Within r²SCAN ΔSCF on HSE06 geometries, a Ge atom (bonded to 2 Si at 2.40 to 2.55 Å and 1 Ge at 2.46 Å; 2.0 Å from the defect's centre; 6.3 Å into the Si0.5Ge0.5 from the interface) at a Ge vacancy (charge 0; 4.9 Å into the Si0.5Ge0.5 from the interface) in a stack of pseudomorphic Si0.5Ge0.5 on Si(001) (remark: atoms' shifts narrowly missed their lab check; one small model of the interface) is found to have a core-level Ge 2p binding-energy shift (relative to the mean line inside the Si0.5Ge0.5 without the defect) of -0.17 eV.

In on Ge's site next to P on Ge's site in diamond-cubic Ge in Fd-3m (at the measured lattice, charge 0, atom: Ge with 1 P at 2.39 Å and 3 Ge at 2.45 to 2.47 Å, 2.4 Å from the defect) was studied in r²SCAN ΔSCF (remark: such values missed their lab check; one k-point can split like atoms by about 0.3 eV), where its core-level Ge 2p binding-energy shift (relative to the perfect crystal) equals 0.38 eV, its initial-state part of the Ge 2p shift (relative to the perfect crystal) equals 0.34 eV and its final-state (screening) part of the Ge 2p shift (relative to the perfect crystal) equals 0.04 eV.

Within r²SCAN ΔSCF on HSE06 geometries, a Ge atom (bonded to 5 O at 1.75 to 2.00 Å; 3.3 Å from the defect's centre; 2.9 Å into the amorphous GeO2 from the interface) at interstitial H (charge -1; 0.1 Å into the amorphous GeO2 from the interface) in a stack of GeO$_2$-on-germanium system with (001) substrate orientation (remark: atoms' shifts narrowly missed their lab check; one small model of the interface; includes a wider rearrangement of the stack; atoms move off their sites; includes this model's interface dipole) is found to have a core-level Ge 2p binding-energy shift (relative to the mean line inside the Ge without the defect) of 1.60 eV.

Within HSE06 ΔSCF on r²SCAN geometries, Ge on Al's site next to Hf on Al's site in alpha-Al2O3 in R-3c (charge -2, atom: Ge with 3 O at 2.04 Å and 1 Al at 2.46 Å, part of the defect) (remark: such values missed their lab check) is found to have a core-level Ge 2p binding-energy shift (relative to Ge on Al's site at charge +1) of -5.06 eV.

Within PBEsol ΔSCF on r²SCAN geometries, Au on Si's site in zinc-blende SiGe in F-43m (an ordered alloy, charge -1, atom: Ge with 3 Si at 2.35 to 2.39 Å and 1 Au at 2.44 Å, 2.4 Å from the defect) (remark: such values missed their lab check; the ground state's spin is unsure; one k-point can split like atoms by about 0.3 eV) is found to have a core-level Ge 2p binding-energy shift (relative to the perfect crystal) of -0.78 eV.

A Ge atom (bonded to 2 Si at 2.33 to 2.35 Å, 1 Ge at 2.42 Å and 1 Sb at 2.60 Å; bonded to the added Sb; 1.9 Å into the Si0.75Ge0.25 from the Si0.75Ge0.25/SiO2 interface at the channel's lower face) at a Si dangling bond (backed by two Ge and one Si) with Sb in place of the Si (charge 0; 0.2 Å into the Si0.75Ge0.25 from the Si0.75Ge0.25/SiO2 interface at the channel's lower face) in a stack of HfO$_2$/SiO$_2$ on strained Si$_{0.75}$Ge$_{0.25}$(001) lattice-matched in plane to Si was studied in r²SCAN ΔSCF on HSE06 geometries (remark: atoms' shifts narrowly missed their lab check; one small model of the interface; the alloy is an ordered stand-in), where its core-level Ge 2p binding-energy shift (relative to the mean line inside the Si0.75Ge0.25 without the defect) equals -0.10 eV.

Within HSE06 ΔSCF, a Ge atom (bonded to 2 Si at 2.36 to 2.38 Å and 2 Ge at 2.42 to 2.43 Å; 3.3 Å from the defect's centre; 7.6 Å into the Si0.5Ge0.5 from the other interface) at interstitial H (charge +1; 8.3 Å into the Si0.5Ge0.5 from the interface) in a stack of SiO$_2$/strained-Si$_{0.5}$Ge$_{0.5}$(001) (in-plane lattice constant of Si) (remark: atoms' shifts narrowly missed their lab check; one small model of the interface; the alloy is an ordered stand-in) is found to have a core-level Ge 2p binding-energy shift (relative to the mean line inside the Si0.5Ge0.5 without the defect) of 0.42 eV.

A Ge atom (bonded to 1 O at 1.86 Å, 1 Cl at 2.11 Å and 2 Ge at 2.45 to 2.49 Å; bonded to the added Cl; 0.8 Å into the Ge from the interface) at a Ge dangling bond (backed by two Ge and one O) with added Cl (charge 0; 0.1 Å into the amorphous HfO2 from the interface) in a stack of HfO$_2$-on-germanium system with (001) substrate orientation was studied in HSE06 ΔSCF (remark: atoms' shifts narrowly missed their lab check; one small model of the interface), where its core-level Ge 2p binding-energy shift (relative to the mean line inside the Ge without the defect) equals 1.13 eV.

Within PBEsol ΔSCF on HSE06 geometries, a Ge atom (bonded to 1 O at 1.86 Å, 1 F at 2.02 Å and 3 Ge at 2.49 to 2.69 Å; bonded to the added F; 0.2 Å into the Ge from the interface) at a Ge dangling bond (backed by three Ge) with added F (charge 0; 0.1 Å into the amorphous Al2O3 from the interface) in a stack of Al$_2$O$_3$-on-germanium system with (001) substrate orientation (remark: atoms' shifts narrowly missed their lab check; one small model of the interface; includes a wider rearrangement of the stack; a final state kept from drawing electrons into an empty level) is found to have a core-level Ge 2p binding-energy shift (relative to the same atom without the defect) of 1.00 eV, an initial-state part of the Ge 2p shift (relative to the same atom without the defect) of 0.77 eV and a final-state (screening) part of the Ge 2p shift (relative to the same atom without the defect) of 0.23 eV.

A Ge atom (bonded to 1 Si at 2.40 Å and 2 Ge at 2.52 to 2.54 Å; 0.0 Å from the defect's centre; 0.3 Å into the Si0.25Ge0.75 from the interface) at a Ge dangling bond (backed by two Ge and one Si) (charge -1; 0.3 Å into the Si0.25Ge0.75 from the interface) in a stack of SiO$_2$ on strain-relaxed Si$_{0.25}$Ge$_{0.75}$(001) was studied in HSE06 ΔSCF (remark: atoms' shifts narrowly missed their lab check; one small model of the interface; the alloy is an ordered stand-in), where its core-level Ge 2p binding-energy shift (relative to the mean line inside the Si0.25Ge0.75 without the defect) equals -1.19 eV.

A substitutional germanium impurity at the silicon site adjacent to the carbon vacancy in 4H-SiC in P6$_3$mc, hexagonal (4H polytype, charge -2, on the C site with 4 Si at 1.89 Å and the Si site with 4 C at 1.89 to 1.90 Å, atom: Ge with 3 C at 2.00 to 2.04 Å and 1 Si at 2.55 Å, part of the defect) was studied in HSE06 ΔSCF on r²SCAN geometries (remark: such values missed their lab check), where its core-level Ge 2p binding-energy shift (relative to Ge on Si's site at charge 0) equals -1.78 eV.